First-principles data

| compound | symmetry | case | functional | remark | result |
|---|---|---|---|---|---|
| BN | P63/mmc | layered hexagonal structure, in tension along [2-1-10], other stresses relaxed | r2SCAN+rVV10 | past the first instability in r2SCAN+rVV10; on a coarse k-mesh that may miss the band edges | band gap at the r2SCAN+rVV10 ideal strength 1.42 eV |
| cadmium sulphide | F-43m, #216 | in tension along [110], other stresses relaxed | HSE06 on r2SCAN geometries | on a coarse k-mesh that may miss the band edges | bandgap at the r2SCAN peak stress 1.74 eV |
| hafnium diselenide | P-3m1, #164 | (10-10) cleavage, 1T polytype, cut between atomic planes 1.08 Å apart, with Se outermost on both sides | r2SCAN+rVV10 | on a k-mesh that may miss the band edges | computed energy gap E_g with the separation across the cleavage plane rigidly increased by 0.15 Å 0.82 eV; computed energy gap E_g with the separation across the cleavage plane rigidly increased by 0.3 Å 0.81 eV; computed energy gap E_g with the separation across the cleavage plane rigidly increased by 0.45 Å 0.80 eV; computed energy gap E_g with the separation across the cleavage plane rigidly increased by 0.56 Å 0.81 eV; computed energy gap E_g with the separation across the cleavage plane rigidly increased by 0.6 Å 0.81 eV; computed energy gap E_g with the separation across the cleavage plane rigidly increased by 0.8 Å 0.80 eV |
| indium phosphide | F-43m, #216 | ordered alloy with aluminum at a site fraction x = 1/8 on the indium sublattice, neutral In7AlP8 cell of symmetry F-43m, in shear on (111) along [11-2], other stresses relaxed | HSE06 on r2SCAN geometries | on a coarse k-mesh that may miss the band edges | E_g at the highest stress reached in r2SCAN (highest filled to lowest empty state, 0 if the impurity supplies carriers) 0.20 eV |